[TeCl(OH)<sub>3</sub>(H<sub>2</sub>O)<sub>2</sub>] in aqueous solution, distorted octahedral, singlet | B3LYP-D4/C-PCM with no outer waters | harmonic wavenumber of the highest-frequency mode 3832 cm-1
[Zn(H<sub>3</sub>SiO<sub>4</sub>)<sub>2</sub>(H<sub>2</sub>O)<sub>3</sub>] in aqueous solution, trigonal bipyramidal, singlet, ligand bound by 2 O, protonated at O ×6; ligand, in any protonation state: silicate | B3LYP-D4/C-PCM with no outer waters | harmonic wavenumber of the highest-frequency mode 3832 cm-1
[As(C<sub>6</sub>H<sub>4</sub>O<sub>2</sub>)(OH)] in aqueous solution, trigonal pyramidal, singlet, ligand bound by 2 phenolic O; ligand, in any protonation state: catecholate | B3LYP-D4/C-PCM with no outer waters | harmonic wavenumber of the highest-frequency mode 3752 cm-1
[Hf(C<sub>2</sub>O<sub>4</sub>)(OH)<sub>2</sub>(H<sub>2</sub>O)<sub>3</sub>] in aqueous solution, pentagonal bipyramidal, singlet, ligand bound by 2 carboxyl O; ligand, in any protonation state: oxalate | B3LYP-D4/C-PCM with no outer waters | harmonic wavenumber of the highest-frequency mode 3832 cm-1
aqueous species In(HPO<sub>4</sub>)(H<sub>2</sub>O)<sub>5</sub>⁺, octahedral, singlet, ligand bound by 1 phosphoryl O, protonated at phosphoryl O; ligand, in any protonation state: phosphate | B3LYP-D4/C-PCM with no outer waters | harmonic wavenumber of the highest-frequency mode 3796 cm-1
Al(H<sub>2</sub>O)<sub>6</sub>³⁺ (aq), octahedral, singlet | B3LYP-D4/C-PCM with no outer waters | harmonic wavenumber of the highest-frequency mode 3799 cm-1
aqueous-phase [Cu(NH<sub>3</sub>)<sub>6</sub>]2+, octahedral, doublet | B3LYP-D4/C-PCM with no outer waters | harmonic wavenumber of the highest-frequency mode 3576 cm-1
[SbCl(OH)<sub>3</sub>]⁻ in aqueous solution, seesaw, singlet | B3LYP-D4/C-PCM with no outer waters | harmonic wavenumber of the highest-frequency mode 3763 cm-1
[As(C<sub>4</sub>H<sub>4</sub>O<sub>6</sub>)(OH)] in aqueous solution, trigonal pyramidal, singlet, ligand bound by 1 alcohol O and 1 carboxyl O, protonated at alcohol O and carboxyl O; ligand, in any protonation state: L-tartrate | B3LYP-D4/C-PCM with no outer waters | harmonic wavenumber of the highest-frequency mode 3782 cm-1
aqueous [Sc(HPO4)(H2O)5]⁺, pentagonal bipyramidal, singlet, ligand bound by 2 phosphoryl O, protonated at phosphoryl O; ligand, in any protonation state: phosphate | B3LYP-D4/C-PCM with no outer waters | harmonic wavenumber of the highest-frequency mode 3841 cm-1
aqueous [WO2(C2O4)(OH)(H2O)]⁻, distorted octahedral, singlet, ligand bound by 2 carboxyl O; ligand, in any protonation state: oxalate | B3LYP-D4/C-PCM with no outer waters | harmonic wavenumber of the highest-frequency mode 3825 cm-1
aqueous species Cu(C<sub>7</sub>H<sub>6</sub>N<sub>2</sub>)(OH)(H<sub>2</sub>O)<sub>4</sub>⁺, octahedral, doublet, ligand bound by 1 ring N, protonated at ring N; ligand, in any protonation state: benzimidazole | B3LYP-D4/C-PCM with no outer waters | harmonic wavenumber of the highest-frequency mode 3842 cm-1
aqueous [SnCl3(OH)(H2O)2], octahedral, singlet | B3LYP-D4/C-PCM with no outer waters | harmonic wavenumber of the highest-frequency mode 3786 cm-1
[CoCl<sub>4</sub>(OH)]2- in aqueous media, trigonal bipyramidal, quintet | B3LYP-D4/C-PCM with no outer waters | harmonic wavenumber of the highest-frequency mode 3716 cm-1
aqueous [Cu(OH)4]²⁻, square planar, doublet | B3LYP-D4/C-PCM with no outer waters | harmonic wavenumber of the highest-frequency mode 3810 cm-1
[CrCl<sub>3</sub>(H<sub>2</sub>O)<sub>3</sub>] in aqueous solution, octahedral, quartet | B3LYP-D4/C-PCM with no outer waters | harmonic wavenumber of the highest-frequency mode 3794 cm-1
aqueous [Sc(HO2)(H2O)5]²⁺, distorted pentagonal bipyramidal, singlet, ligand bound by 1 O and 1 OH, protonated at coordinated O; ligand, in any protonation state: peroxide | B3LYP-D4/C-PCM with no outer waters | harmonic wavenumber of the highest-frequency mode 3837 cm-1
aqueous [ScCl(OH)(H2O)4]⁺, octahedral, singlet | B3LYP-D4/C-PCM with no outer waters | harmonic wavenumber of the highest-frequency mode 3842 cm-1
aqueous species Ni(C<sub>2</sub>H<sub>8</sub>N<sub>2</sub>)(OH)(H<sub>2</sub>O)<sub>3</sub>⁺, octahedral, triplet, ligand bound by 2 amine N; ligand, in any protonation state: ethylenediamine | B3LYP-D4/C-PCM with no outer waters | harmonic wavenumber of the highest-frequency mode 3828 cm-1
aqueous species Pb(H<sub>2</sub>PO<sub>4</sub>)(H<sub>2</sub>O)<sub>4</sub>⁺, roughly square pyramidal, singlet, ligand bound by 1 phosphoryl O, protonated at phosphoryl O ×2; ligand, in any protonation state: phosphate | B3LYP-D4/C-PCM with no outer waters | harmonic wavenumber of the highest-frequency mode 3829 cm-1
[Zn(C<sub>2</sub>O<sub>4</sub>)(OH)(H<sub>2</sub>O)<sub>2</sub>]⁻ in aqueous solution, distorted trigonal bipyramidal, singlet, ligand bound by 2 carboxyl O; ligand, in any protonation state: oxalate | B3LYP-D4/C-PCM with no outer waters | harmonic wavenumber of the highest-frequency mode 3832 cm-1
[NbF<sub>6</sub>]⁻ in aqueous solution, octahedral, singlet | B3LYP-D4/C-PCM with no outer waters | harmonic wavenumber of the highest-frequency mode 655 cm-1
C<sub>6</sub>H<sub>5</sub>O⁻ anion in water, singlet; ligand, in any protonation state: phenolate | B3LYP-D4/C-PCM with no outer waters | harmonic wavenumber of the highest-frequency mode 3185 cm-1
aqueous-phase [Pd(C<sub>2</sub>H<sub>3</sub>N<sub>3</sub>)(H<sub>2</sub>O)<sub>3</sub>]2+, square planar, singlet, ligand bound by 1 ring N, protonated at ring N; ligand, in any protonation state: 1,2,4-triazole | B3LYP-D4/C-PCM with no outer waters | harmonic wavenumber of the highest-frequency mode 3774 cm-1